1. amorphous InGaZnO4 of low density (5.24 g/cm³), Ga atom (bonded to 4 O; 3.91 Å from the defect) at an O vacancy holding two H (charge +2; as one H on metal and a hydroxyl; the missing O was bonded to 2 Ga and 2 Zn; nearest metals Ga at 1.8 Å, Ga at 1.9 Å, Zn at 2.6 Å, Zn at 3.4 Å and Zn at 3.6 Å): r2SCAN (remark: not checked against measurements; a learned potential made the glass; includes a lasting rearrangement of the glass; without the cell's charged background, about 0.2 eV higher per unit of positive charge; with the core hole its sign may differ) initial-state gallium 1s core-electron binding energy minus its mean value in the film without defects 0.11 eV, Ga 1s binding energy shift without final-state effects, relative to the same atom in the absence of the defect 0.04 eV